formula & space group & method & vibrational free energy F$_{vib}$ at T = 50 K [meV per atom] & vibrational free energy F$_{vib}$ at T = 100 K [meV per atom] & vibrational free energy F$_{vib}$ at T = 200 K [meV per atom] & vibrational free energy F$_{vib}$ at T = 298 K [meV per atom] & vibrational free energy F$_{vib}$ at T = 600 K [meV per atom] & vibrational free energy F$_{vib}$ at T = 1000 K [meV per atom] \\
\hline
triclinic V$_2$Si$_4$O$_{11}$ & P-1, triclinic & r2SCAN+U & 95 & 94 & 88 & 76 & 9 & -131 \\
orthorhombic Rh$_5$Ti$_3$ & Pbam, orthorhombic & DFT-r2SCAN & 32 & 29 & 12 & -15 & -144 & -373 \\
Ho3GaS6 & Cmc21 & DFT-r2SCAN & 36 & 33 & 16 & -12 & -137 & -363 \\
monoclinic GeS$_2$O$_8$ & C2/c, monoclinic & r2SCAN+rVV10 & 99 & 97 & 89 & 76 & 5 & -140 \\
orthorhombic CoLaSrO$_4$ & Cmcm, orthorhombic & r2SCAN+U & 57 & 55 & 45 & 26 & -68 & -251 \\
monoclinic Sr$_6$Te$_3$Se$_2$S & C2/m, monoclinic & r2SCAN+rVV10 & 20 & 14 & -12 & -50 & -210 & -483 \\
rhombohedral LuLaO$_3$ & R-3, rhombohedral & DFT-r2SCAN & 51 & 48 & 35 & 13 & -92 & -290 \\
monoclinic VMn$_2$Se$_6$ & C2/m, monoclinic & r2SCAN+rVV10 & 29 & 25 & 6 & -25 & -162 & -404 \\
orthorhombic Ca$_3$B$_2$N$_4$ & Pnnm, orthorhombic & DFT-r2SCAN & 86 & 85 & 76 & 59 & -25 & -188 \\
rhombohedral MgNaCl$_3$ & R-3, rhombohedral & DFT-r2SCAN & 32 & 28 & 10 & -19 & -150 & -384 \\
orthorhombic HgSrGeSe$_4$ & Ama2, orthorhombic & r2SCAN+rVV10 & 22 & 15 & -12 & -51 & -214 & -490 \\
Cu3NbSe3S & R3m & DFT-r2SCAN & 31 & 27 & 7 & -23 & -160 & -400 \\